| formula | symmetry | theory | atomic volume [Å^3/atom] |
|---|---|---|---|
| Fe2PtPdNi2 | P4/mmm | GGA-PBEsol | 12.4 |
| Ti3InN | No. 166 | GGA-PBEsol | 14.3 |
| ordered Cd0.2Hg0.8Se0.2S0.8 | No. 1 | GGA-PBEsol | 26.0 |
| Mg2ZnV2O8 | No. 12 | HISS | 10.9 |
| VCoNi2Si5 | No. 44 | r²SCAN+rVV10 | 12.9 |
| Ti4InN2S | Amm2 | GGA-PBEsol | 12.9 |
| cubic cesium hexabromostannate | - | GGA-PBEsol | 35.1 |
| V3S2 | I4/mmm | r²SCAN+rVV10 | 14.6 |